Simulation summary

crystal; symmetry; case; functional; remark; energy of formation [eV per atom]; observed
β-GaS; P63/mmc; sheet, 1 layer; PET-OMat-S+D3(BJ) (machine-learned potential); -; -0.67; -
monoclinic Ga4AlP3Sb2; Cm; -; PET-OMAD-S+D3(BJ) (machine-learned potential); -; -0.24; -
orthorhombic PtNiGe2; Pmc2_1; -; DFT-PBE; doubtful: it includes the strain energy of another functional's geometry; -0.34; -
tetragonal Cs5Sr2Sb3; I4/mmm; -; DFT-PBEsol; -; -0.60; -
LaLu3Te12; -; sheet; DFT-PBE; -; -0.87; -
cubic Li4I3Cl; Pm-3m; -; PET-OMAD-S (machine-learned potential); -; -1.42; -
vacancy-ordered double perovskite Cs2SnCl6; Fm-3m; -; PBE+D3; doubtful: it includes the strain energy of another functional's geometry; -1.71; -
cubic CoAl3; Pm-3m; -; DFT (r2SCAN); doubtful: it includes the strain energy of another functional's geometry; -0.19; CoAl3 (phase not stated): formation enthalpy = -36.4 kcal/mol (298 K)
tetragonal Sc4InN5; I4/mmm; -; PET-OMat-S (machine-learned potential); -; -1.50; -
beta-plumbous oxide; Pbcm; free-standing 2D crystal, layer count 1; PBE+D3(BJ); -; -1.05; -
trigonal TlGaSeTe; P-3m1; -; r²SCAN+rVV10; doubtful: it includes the strain energy of another functional's geometry; -0.28; -
monoclinic Fe2Ni; C2/m; -; DFT-PBEsol; -; 0.03; -
monoclinic In2GaSb3; Pm; -; DFT (r2SCAN); -; -0.22; -
hexagonal TiMoN2; P-6m2; -; MACE-MPA-0 (machine-learned potential); -; -0.97; -
Ga4AsPSb2; Pm; -; MACE-MPA-0+D3(BJ) (machine-learned potential); -; -0.22; -
SnGe3Si8; C2; -; PET-OMAD-S (machine-learned potential); -; 0.05; -
trigonal AuCuIn2; P-3m1; -; DFT-PBEsol; -; -0.12; -
cubic SrB6 (strontium boride); Pm-3m; -; DFT-PBEsol; -; -0.45; formation enthalpy = -50.4 kcal/mol (298 K)
BAs; P63/mmc; sheet, 1 layer; rev-vdW-DF2; -; 0.51; -
cubic Ag8SO3; F-43m; -; DFT-PBE; -; -0.06; -
SnSi2; Imma; -; DFT-PBE; -; 0.13; -
orthorhombic Zr5ScGaTe2; Amm2; -; DFT (r2SCAN); -; -0.74; -
monoclinic Y4TaSbNb2O16; C2; -; SevenNet-0 (machine-learned potential); -; -2.99; -
orthorhombic TaNb2Si6; C222; -; BLYP; doubtful: it includes the strain energy of another functional's geometry; -0.17; -
hexagonal SiO2 (silicon(IV) oxide); P6_322; -; WC; doubtful: it includes the strain energy of another functional's geometry; -2.77; SiO2 (phase not stated): formation enthalpy = -910.9 kJ/mol (298 K)
orthorhombic TiGeSi; Fdd2; -; optB86b-vdW; doubtful: it includes the strain energy of another functional's geometry; -0.48; -
silver indium ditelluride chalcopyrite; -; -; PET-MAD-S 1.6 (machine-learned potential); -; -0.38; formation enthalpy = -123 kJ/mol
rhombohedral GeBi2SeTe3; R3m; -; rev-vdW-DF2; -; -0.23; -
orthorhombic Hf2ZrTiWN5; Imm2; -; DFT-PBEsol; -; -1.58; -
NaSrP; P-62m; -; r²SCAN+SOC; -; -0.99; -
Y4In3Cu; Im-3m; -; TPSS; doubtful: it includes the strain energy of another functional's geometry; -0.42; -
orthorhombic TaNiB2; Pnma; -; DFT (r2SCAN); -; -0.66; -